GGA-PBEsol run on trigonal Pt-Cu-Al compound PtCuAl2 [P-3m1, #164] finished: energy of formation = -0.46 eV per atom
GGA-PBEsol run on monoclinic copper aluminum boride CuAl2B6 [C2/m, #12] finished: density of states within about 0.2 eV of the Fermi level = 0.183 states/eV per atom
GGA-PBEsol run on YGaO3 [C2/m] finished: lowest optical phonon at the zone centre (negative if imaginary) = 112.1 cm⁻¹
GGA-PBE run on lithium niobite (LiNbO2), +1% biaxial strain in the (0001) plane (remark: without LO-TO splitting) finished: top optical phonon = 673 cm⁻¹
r²SCAN+D3(BJ) run on Mg3HgSe4 [Pm] finished: computed band gap = 1.68 eV
PET-OMat-S (machine-learned potential) run on monoclinic ruthenium cobalt nickel silicide Ru2CoNiSi8 [P2/m, #10], at 6 GPa finished: volume = 13.7 Å³ per atom
PET-OMAD-S (machine-learned potential) run on monoclinic barium palladium zinc arsenide BaPdZnAs2 [C2/m, #12], +2.4% biaxial strain in the (001) plane finished: volume = 22.2 Å³ per atom
GGA-PBEsol run on BaSr2Hf3O9 [P4/mmm] finished: bulk modulus = 175 GPa
PET-OMAD-S (machine-learned potential) run on monoclinic In3P2As [Cm, #8], Cm order with 39% unlike pairs finished: volume = 26.3 Å³ per atom
RPBE run on tetragonal La-Ag-Al compound LaAgAl3 [I4mm, #107] (remark: doubtful: it includes the strain energy of another functional's geometry) finished: energy of formation = -0.44 eV per atom
GGA-PBE run on PbZrO3 [Pnma] finished: mean electron mass = 0.40 electron masses
MACE-MPA-0 (machine-learned potential) run on cubic Ni-Au-Bi compound Ni2AuBi [Fm-3m, #225] finished: bulk modulus = 108 GPa